First-principles data

(Mg, V) co-doped layered hexagonal AlN with 16.7% Mg and 8.33% V on the cation sites, layers held flat, stress-free, one quasi-random Al36Mg8V4N48 cell by HSE06 on r²SCAN+rVV10 geometries (remark: not checked against measurements) -> highest filled level relative to the wurtzite phase's (aligned at the anions) 0.59 eV, lowest empty level relative to the wurtzite phase's (aligned at the anions) -0.50 eV
zinc blende Al0.83Sc0.17N with Gd on 4.17% of the cation sites, stress-free, one quasi-random Al38Sc8Gd2N48 cell by HSE06 on r²SCAN+rVV10 geometries (remark: not checked against measurements; 4f levels left out) -> highest filled level relative to the wurtzite phase's (aligned at the anions) 0.01 eV, lowest empty level relative to the wurtzite phase's (aligned at the anions) -0.93 eV
layered hexagonal (held flat) GaN with compensating vacancies on 2.08% of the cation sites and compensating vacancies on 2.08% of the N sites, stress-free, Ga47N47 cell by HSE06 on r²SCAN+rVV10 geometries (remark: not checked against measurements) -> highest filled level relative to the wurtzite phase's (aligned at the anions) -0.11 eV, lowest empty level relative to the wurtzite phase's (aligned at the anions) 0.06 eV
lithium and indium co-doped ZnO, rocksalt phase, at 4.17% and 4.17% of the cation sites, respectively, stress-free, one quasi-random Zn44Li2In2O48 cell by HSE06 on r²SCAN+rVV10 geometries (remark: not checked against measurements) -> highest filled level relative to the wurtzite phase's (aligned at the anions) -0.04 eV, lowest empty level relative to the wurtzite phase's (aligned at the anions) 0.30 eV